First-principles data

Q: What does DFT-PBEsol give for Zn at the [001] Σ13 (510) symmetric tilt grain boundary in fcc Cu (A = 0.98 nm² per solute) (remark: only its sign in r2SCAN was checked against measurements)?
A: The Rice-Wang change in the work of separation per solute atom (negative if embrittling) (solute left where the cleavage finds it) is -0.05 eV.